formula & space group & case & functional & remark & formation energy per atom [eV/atom] & measured \\
\hline
monoclinic AlB$_{6}$N$_{4}$As$_{3}$ & Cm & - & PET-MAD-S 1.6 (machine-learned potential) & doubtful: it relaxed to a cell whose proportions differ from the given one's by over 8% & -0.32 & - \\
hexagonal In$_{2}$CdGeO$_{6}$ & P$\bar{6}$m2 & - & MACE-MPA-0 (machine-learned potential) & - & -1.45 & - \\
trigonal Sn$_{2}$Se$_{3}$Te & P3m1 & - & LDA & doubtful: it includes the strain energy of another functional's geometry & -0.12 & - \\
rhombohedral NbTaK$_{2}$O$_{6}$ & R3m & - & PBE & - & -2.62 & - \\
monoclinic NiCuAsO$_{4}$ & P2$_{1}$/c & - & PBE+U & - & -1.29 & - \\
tetragonal TiZr$_{2}$SiO$_{8}$ & I$\bar{4}$ & - & MACE-MPA-0+D3(BJ) (machine-learned potential) & - & -3.34 & - \\
cubic InAgK$_{2}$Cl$_{6}$ & Fm$\bar{3}$m & - & LDA & - & -1.48 & - \\
cubic Cd$_{2}$Na & Fd$\bar{3}$m & - & PBE & - & -0.11 & Cd2Na (γ): formation enthalpy = -35 kJ/mol \\
monoclinic Ni$_{2}$PtTiSi$_{4}$ & Pm & - & PBE & doubtful: it includes the strain energy of another functional's geometry & -0.42 & - \\
PtPd3SiGe3 & Pm & - & PBE & - & -0.49 & - \\
trigonal YGaP$_{2}$ & P3m1 & - & PBE & - & -0.61 & - \\
post-perovskite gallium oxide & - & - & SevenNet-0+D3(BJ) (machine-learned potential) & - & -1.73 & Ga2O3 (monoclinic, C2/m): formation enthalpy = -1089.1 kJ/mol (298 K) \\
cubic Mg$_{4}$N & Pm$\bar{3}$m & - & PBE & doubtful: it includes the strain energy of another functional's geometry & -0.25 & - \\
tetragonal cesium lead iodide dibromide & P4/mmm & - & r2SCAN & - & -1.49 & - \\
tetragonal SnCuNi$_{2}$ & P4/mmm & P4/mmm ordering, 67% unlike pairs & PBE & - & -0.07 & - \\
monoclinic Nb$_{4}$AsP$_{3}$ & C2 & - & PET-MAD-S 1.6 (machine-learned potential) & - & -1.02 & - \\
ZrMoN2 & P-3m1 & - & PBE & - & -0.84 & - \\
trigonal AuSbSe$_{2}$ & P3m1 & - & PET-OMAD-S (machine-learned potential) & - & 0.12 & - \\
rhombohedral PbGaAg$_{4}$Mn$_{2}$ & R$\bar{3}$m & - & PBEsol & doubtful: it includes the strain energy of another functional's geometry & 0.26 & - \\
cubic Nb$_{4}$C$_{3}$N & Pm$\bar{3}$m & - & PBE & doubtful: it includes the strain energy of another functional's geometry & -0.72 & - \\
tetragonal Sn$_{2}$Rb$_{2}$O$_{5}$ & P4/mmm & - & r2SCAN & doubtful: it includes the strain energy of another functional's geometry & -1.66 & - \\
tetragonal Au$_{2}$SnPr$_{2}$ & P4/mbm & - & PBEsol & - & -0.76 & - \\
monoclinic PbSi$_{5}$Ge$_{6}$ & C2 & - & PET-OMAD-S (machine-learned potential) & - & 0.09 & - \\
half-Heusler HfPtGe & F-43m & - & PBE & - & -0.97 & - \\